Calculated properties

compound	space group	case	method	volume [Å³/atom]
TaNbO5	P21/m	+3.6% biaxial strain in the (001) plane	GGA-PBEsol	14.5